DFT results

According to DFT (PBE), Al7P3As4 (space group C2) (-2% biaxial strain in the (001) plane) has a cell parameter a of 12.34 angstrom, a unit cell dimension b of 5.521 angstrom, a cell parameter along the c axis of 9.052 angstrom, a mass density of 3.166 g cm⁻³, a mean nearest-neighbour (NN) spacing of 2.391 angstrom and a minimum first-shell coordination distance d_min of As of 2.444 angstrom.
According to DFT (PBEsol), rock-salt zirconium nitride (space group Fm-3m, #225) has a cell parameter a of 4.552 angstrom, a mass density of 7.412 g cm⁻³, a mean nearest-neighbour (NN) spacing of 2.276 angstrom, a minimum first-shell coordination distance d_min of Zr of 2.276 angstrom and a maximum distance from Zr to its first-shell neighbors of 2.276 angstrom. Experimentally, it has a = 4.577 Å (fcc) and a density of 7.09 g/cm³ (cubic, 298 K).
At the DFT (PBEsol) level, AgAl (space group P-6m2) shows a cell parameter a of 2.918 angstrom, a cell parameter along the c axis of 4.388 angstrom, a mass density of 6.921 g cm⁻³, a mean nearest-neighbour (NN) spacing of 2.766 angstrom, a minimum first-shell coordination distance d_min of Al of 2.766 angstrom and a maximum distance from Al to its first-shell neighbors of 2.918 angstrom.
At the DFT (PBE) level, TiPt3Si4 (space group Pm, #6) (+3% biaxial strain in the (001) plane) shows a cell parameter a of 5.754 angstrom, a unit cell dimension b of 3.681 angstrom, a cell parameter along the c axis of 6.032 angstrom, a mass density of 9.689 g cm⁻³, a mean nearest-neighbour (NN) spacing of 2.472 angstrom and a minimum first-shell coordination distance d_min of Pt of 2.429 angstrom.
According to DFT (PBEsol), Ti3Co3Ge2Si (space group P-6, #174) has a cell parameter a of 6.033 angstrom, a cell parameter along the c axis of 3.726 angstrom, a mass density of 6.982 g cm⁻³, a mean nearest-neighbour (NN) spacing of 2.397 angstrom, a minimum first-shell coordination distance d_min of Co of 2.289 angstrom and a maximum distance from Co to its first-shell neighbors of 2.677 angstrom.
At the DFT-LDA level, CoCuIn (space group P3m1, #156) (+0.5% biaxial strain in the (0001) plane) shows a cell parameter a of 4.215 angstrom, a cell parameter along the c axis of 5.188 angstrom, a mass density of 9.876 g cm⁻³, a mean nearest-neighbour (NN) spacing of 2.531 angstrom, a minimum first-shell coordination distance d_min of Co of 2.545 angstrom and a maximum distance from Co to its first-shell neighbors of 3.013 angstrom.
At the DFT (PBE) level, TaNb3C3 (space group R3m, #160) (+1.5% biaxial strain in the (0001) plane) shows a cell parameter a of 3.187 angstrom, a cell parameter along the c axis of 30.46 angstrom, a mass density of 9.220 g cm⁻³, a mean nearest-neighbour (NN) spacing of 2.212 angstrom, a minimum first-shell coordination distance d_min of Ta of 2.157 angstrom and a maximum distance from Ta to its first-shell neighbors of 2.157 angstrom.
According to rev-vdW-DF2, a sheet of GeSb2Se4 has a cell parameter a of 3.988 angstrom, a mean nearest-neighbour (NN) spacing of 2.785 angstrom, a distance between the outermost atomic planes of 10.53 angstrom, a minimum first-shell coordination distance d_min of Sb of 2.797 angstrom and a maximum distance from Sb to its first-shell neighbors of 2.998 angstrom.
According to r2SCAN meta-GGA, PdAu3 (space group I4/mmm) has a cell parameter a of 4.127 angstrom, a cell parameter along the c axis of 7.926 angstrom, a mass density of 17.16 g cm⁻³, a mean nearest-neighbour (NN) spacing of 2.861 angstrom, a minimum first-shell coordination distance d_min of Pd of 2.861 angstrom and a maximum distance from Pd to its first-shell neighbors of 2.918 angstrom.
At the DFT (PBE) level, trigonal tellurium shows a cell parameter a of 4.490 angstrom, a cell parameter along the c axis of 5.949 angstrom and a mass density of 6.121 g cm⁻³. In experiments on Te (P3121), a = 4.457, c = 5.929 Å (selenium type, hexagonal) and the density is 6.25 g/cm³ (hexagonal chains, 298 K).
At the DFT (PBEsol) level, ordered Hf0.5Zr0.5N (space group P-6m2, #187) (-0.75% uniaxial strain along [1-100]) shows a cell parameter a of 3.126 angstrom, a cell parameter along the c axis of 5.420 angstrom, a mass density of 10.73 g cm⁻³, a mean nearest-neighbour (NN) spacing of 2.246 angstrom, a minimum first-shell coordination distance d_min of N of 2.239 angstrom and a maximum distance from N to its first-shell neighbors of 2.277 angstrom.
At the r²SCAN+rVV10 level, Ge2OF2 (space group C2/m) (-0.5% biaxial strain in the (001) plane) shows a cell parameter a of 8.580 angstrom, a cell parameter along the c axis of 4.770 angstrom, a mass density of 4.310 g cm⁻³, a minimum first-shell coordination distance d_min of Ge of 1.893 angstrom and a lattice strain Δd/d0 of the (001) planes of 0.275 %.